DFT results

DFT-HSE06 run on BaAu2Te2 (space group I4_1/amd) finished: computed energy gap = 1.77 eV
DFT-HSE06 run on Na2PbNiCl6 (space group R3) finished: computed energy gap = 3.78 eV
DFT-r2SCAN run on SrTaIr (space group P4/nmm) finished: computed energy gap = 0.00 eV
DFT-HSE06 run on ScP (space group P63/mmc) finished: computed energy gap = 0.00 eV [measured: ScP (Fm-3m): band gap 1.1 eV (p to d gap)]
DFT-HSE06 run on RbICl6 (space group C2/c) finished: computed energy gap = 2.87 eV
DFT-HSE06 run on TlSrCrF6 (space group Imma) finished: computed energy gap = 4.41 eV
DFT-HSE06 run on CrAm6Si2S14 (space group P3) finished: computed energy gap = 0.12 eV
DFT-HSE06 run on LiTl2VO4 (space group Cmc2_1) finished: computed energy gap = 4.23 eV